amorphous InGaZnO$_4$ surface with an OH density of 6.9 nm⁻², reaction [C4H9S]* + Ru(EtCp)2 → EtCp* + [C4H9S]Ru(EtCp) (Ru(EtCp)2 = bis(ethylcyclopentadienyl)ruthenium) at a full inhibitor layer of butanethiol (bound by BuSH + OH* → C4H9S* + H2O; 5.2 per nm²), at a gas pressure of 10 Pa, in a 1.16 nm² simulation cell by transition-state theory on HSE06-D3(BJ)//r2SCAN+rVV10 (remark: not checked against measurements; from a constrained structure, not a true saddle; one patch of a glass that a learned potential made; the final products' energy is unknown; the slab has a lower form; with estimated vibrations) => log10(r$_{net}$ / s⁻¹) per site at 150 °C, competing reactions neglected -40.8, log10(r$_{net}$ / s⁻¹) per site at 250 °C, competing reactions neglected -33.3, log10(r$_{net}$ / s⁻¹) per site at 350 °C, competing reactions neglected -28.2
NH$_3$ on monoclinic ZrO$_2$(001) after fluorination to 7.5 bridging F per square nanometre, molecular adsorbate, areal density 0.93 nm⁻² by ωB97M-V//r2SCAN+rVV10 (remark: not checked against measurements) => binding energy to the surface (negative if bound) -1.48 eV
clean RuAl(110) surface, surface Ru atom (bonded to 6 Al and 4 Ru, and to Cl and In of the adsorbate; 0.1 Å above the adsorbate-free surface's top heavy atom) beside reacted InCl3 (split into ClIn (on Ru) and 2 × Cl (on Al and Ru)), surface concentration Γ = 1.00 nm⁻² by RPBE ΔSCF on r2SCAN+rVV10 geometries (remark: its lab check passed, but had no case like this; other products may be lower) => Ru 3d5/2 binding energy shift relative to the substrate peak 0.12 eV
c-boron nitride, P$_{B}$ defect, charge state 0, 1×10²⁰ defects per cm³ by PBEsol (partly with r2SCAN force constants) + T-matrix and Boltzmann transport (remark: the same calculation in r2SCAN missed its lab check; from a small supercell, whose images affect the defect strongly) => average phonon-defect scattering rate at 3 THz 0.41 ns⁻¹, average phonon-defect scattering rate at 4 THz 1.6 ns⁻¹, average phonon-defect scattering rate at 6 THz 19 ns⁻¹, average phonon-defect scattering rate at 8 THz 190 ns⁻¹, average phonon-defect scattering rate at 12 THz 170 ns⁻¹, average phonon-defect scattering rate at 16 THz 140 ns⁻¹